We ran DFT-LDA on ordered GeSe0.25S0.75 (P1, triclinic) (remark: doubtful: it includes the strain energy of another functional's geometry) and found that its ΔHf is -0.3 eV per atom.

When ordered GeS0.25Se0.5Te0.25 (Pm, monoclinic) (under +4.5% shear between [010] and [100]) is calculated with HSE, the calculated energy gap is 0.9 eV.

We ran PET-OMat-S (machine-learned potential) on Pt4GeTe5 (R-3m) and found that its frequency of the lowest Γ-point optical mode (negative values denote imaginary frequencies) is 41.43 1/cm.

When Mn6B2Si (Immm, orthorhombic) ((100)-plane biaxial strain: -2.4%, cell clamped out of plane) is calculated with r²SCAN, the mean NN distance is 2.029 Å, the shortest Mn–neighbor distance in the first coordination shell is 2.001 Å and the maximum first-shell bond length around manganese is 2.644 Å.

When In2Co2Ir2FeMn (P-4m2, tetragonal) (P-4m2-type order, 67% pairs of dissimilar atoms) is calculated with GGA-PBEsol, the electronic DOS in a window of about ±0.4 eV centered on the Fermi energy is 0.717 states/eV per atom, the spin polarisation in the vicinity of the Fermi level is 0.31 %, the highest spin moment of any atom is 3.404 μB and the E_rel (reference: P-4m2 ordering, 100% unlike pairs) is 56.07 meV/atom.

We ran r²SCAN on Co7V (P-6m2, hexagonal) (remark: doubtful) and found that its transverse sound velocity vt of the polycrystalline aggregate is 3.261 km/s and its Debye temperature ΘD from the average sound velocity is 490.4 K.

We ran HSE on AuIr3Y4 (P4/mmm, tetragonal) (at 6 gigapascals) (remark: doubtful) and found that its electronic DOS in a window of about ±0.2 eV centered on the Fermi energy is 0.332 states/eV per atom.

When TaNO2F6 (C2/m, monoclinic) is calculated with r²SCAN+D3(BJ) (remark: doubtful), the reciprocal of the direction-averaged inverse hole effective mass is 6.839 m₀.